compound	space group	system	theory	remark	result
native oxide of molybdenum, modeled as amorphous MoO$_3$ with 4.1 OH per nm²	-	reaction HfCp(NMe2)3 → Hf(C5H5)(NMe2)2* + NMe2* (HfCp(NMe2)3 = (cyclopentadienyl)tris(dimethylamido)hafnium), 1.46 nm² cell	optB88-vdW//r2SCAN+rVV10	not checked against measurements; one patch of a glass that a learned potential made	ΔE$_{rxn}$ (separated reactants → adsorbed products, surface annealed) -2.04 eV
rock-salt scandium arsenide	Fm$\bar{3}$m	r2SCAN structure	PBEsol + Boltzmann transport with a constant relaxation time	the same calculation in r2SCAN missed its lab check on Hall coefficients for a constant mean free path; the mean Hall coefficient's sign depends on the scattering that is assumed	low-field Hall coefficient R$_0$ at T = 295 K -0.055 ×10⁻¹⁰ m³/C
wurtzite AlN co-doped with Ti on 2.08% of cation sites and C on 2.08% of anion sites	-	stress-free, one quasi-random Al47TiCN47 cell	r2SCAN	not checked against measurements	a 3.116 Å; cell parameter c 4.979 Å
Ga + In system (two neutral atoms in free space)	-	lowest electronic state found, relative to the separate atoms	scalar-relativistic CCSD(T)	not checked against measurements	V(r = 1.4 Å) 27.82 eV; V(r = 1.5 Å) 17.96 eV; V(r = 1.6 Å) 11.54 eV; V(r = 1.8 Å) 4.326 eV; V(r = 2 Å) 1.055 eV; V(r = 2.2 Å) -0.398 eV
ZB indium(III) arsenide	-	sulfur substitutional on arsenic, charge +1, no free-carrier scattering, 1e20 defects/cm³	r2SCAN + T-matrix and Boltzmann transport	this method missed its lab check on dopants that give free carriers; the defect's scattering is probably a little low; the host's gap nearly or wholly closes in this functional	mean inverse phonon lifetime at 0.5 THz from defect-induced force-constant changes alone 0.0050 ns⁻¹; mean inverse phonon lifetime at 1 THz from defect-induced force-constant changes alone 0.35 ns⁻¹; mean inverse phonon lifetime at 1.5 THz from defect-induced force-constant changes alone 8.2 ns⁻¹; mean inverse phonon lifetime at 2 THz from defect-induced force-constant changes alone 7.7 ns⁻¹
Ca-doped, O-deficient anatase TiO$_2$ (1 Ca_Ti + 1 V_O in 12 f.u.)	-	lowest arrangement found, stress-free, space group Cm, the ideal anatase cell's axes a ≤ b	PBEsol	not checked against measurements	lattice constant a 3.766 Å; unit-cell dimension b 3.771 Å; unit-cell edge length c 9.916 Å; volume per f.u. 35.20 Å^3; maximum deviation of the cell angles from 90° 0.3 deg
gas-phase dissociative ionization e⁻ + SiMe2(NH2)2 → SiMe(NH2)2⁺ + CH3 + 2 e⁻	-	-	r2SCAN-D4//ωB97X-D3(BJ)	not checked against measurements	thermodynamic threshold energy at 0 K 9.14 eV
N on O's site in amorphous Ga-Zn oxide (Ga:Zn = 1:1)	-	at an O site originally bonded to Ga at 1.84 Å, Ga at 1.89 Å, Zn at 1.91 Å	HSE06	a learned potential made the glass; not checked against measurements, and a related check on crystals missed; the RPA puts such levels lower in energy; one site in one model	transition level (+/−) below E$_c$ 1.33 eV
bare Ru(0001)	-	reaction Ta(NMe2)5 → C10H29N5Ta* + H* (by C-H scission; Ta(NMe2)5 = pentakis(dimethylamido)tantalum) at a full inhibitor layer of acetic acid (bound by AcOH → C2H3O2* + ½ H2; 7.6 per nm²), 1.57 nm² cell	optB88-vdW//r2SCAN+rVV10	not checked against measurements; from a constrained structure, not a true saddle; the inhibitors move aside, over an unknown barrier	E$_{TS}$ relative to the separated reactants 4.33 eV; activation energy from the adsorbed state 5.17 eV; change in transition-state energy due to the inhibitor (inhibited − uninhibited, most favorable site on each) 5.64 eV
exit-channel complex of the gas-phase MoO$_2$Br$_2$ + SiCl$_3$ → MoO$_2$Br + SiBrCl$_3$ abstraction	-	doublet	r2SCAN-D4//ωB97X-D3(BJ)	not checked against measurements	H − H(separated reactants) at 298 K -35.1 kJ mol⁻¹
TS3 of the aqueous Si(NH$_2$)F$_2$-N(SiH$_3$)$_2$ + H$_3$PO$_4$ reaction (Si–N cleavage, cluster model of SiN_x)	-	3 further explicit waters, etchant at 1 mol/L, associative path; at this point: Si-O forms	B3LYP-D4/C-PCM	-	d(Si–N) for the bond to the leaving group 1.733 Å; modulus of the imaginary frequency ω$_i$ 78 1/cm; interatomic distance r(Si-O) for the developing bond 2.816 Å; forming bond–leaving group bond angle 175 deg
formation of [Co(C$_2$H$_3$O$_2$)(H$_2$O)$_5$]⁺ from [Co(H$_2$O)$_6$]²⁺ and C$_2$H$_3$O$_2$⁻ with release of H$_2$O in aqueous solution	-	ligand, in any protonation state: acetate	PBE0-D3(BJ)/SMD//B3LYP-D4 with no outer waters	the same calculation in ωB97M-V/SMD missed its lab check; the method's mean absolute error on like measurements is 8.8 log units	log stability constant (log₁₀ K) at 25 °C 7.7
SiHCH$_3$(ads) on PtSi(011) (b < a < c setting) with outermost Si layer	-	-	rev-vdW-DF2	-	shortest Si(adsorbate)–Si(surface) bond length 2.31 Å; shortest Si–Pt bond length between adsorbate and surface 2.48 Å; C–H bond length in the adsorbate 1.10 Å; C–Si bond length in the adsorbate 1.87 Å; Si–H bond length in the adsorbate 1.50 Å
gaseous aluminium trichloride dimer (Al2Cl6)	-	Al atom (bonded to 4 Cl; one of 2 alike), isolated molecule	r2SCAN on r2SCAN+rVV10 geometries	-	Al Bader charge (ground state) 2.38 e; final-state partial charge on Al from Bader analysis, including the charge of the core hole 2.52 e
porous organosilicate glass (SiCOH) with two methyl groups to three Si (modelled as Si27C18O45H54)	-	one H2O molecule, at one cell's bottleneck, centred 2.62 Å from the nearest atom of the undisturbed glass, closest contact H to H 2.50 Å	transition-state theory on r2SCAN+rVV10	this method missed its lab check on average over such films; the glass is a bond-switching model; may hold only below about 10^5 Pa; one of the path's saddles is unconfirmed, so the barrier may be too low; uncertain by an order of magnitude or more; a real film may be far more permeable	log₁₀[P/(mol m⁻¹ s⁻¹ Pa⁻¹)] (that cell, dilute gas, 25 °C) -9.8
a-SiO$_2$ functionalized with OH at 4.1 groups/nm²	-	adsorbed product of the step O-H* + O-AlMe2* → (O)2AlMe* + CH4 (earlier: AlMe3 monomer binds at O-H and loses Me as CH4), coverage 0.69 per nm²	r2SCAN on r2SCAN+rVV10 geometries	one small patch, and a learned potential made the glass; the surface is metastable, as it has a lower form; the product may have lower forms	E$_{vac}$(with adsorbate) − E$_{vac}$(without adsorbate) -0.32 eV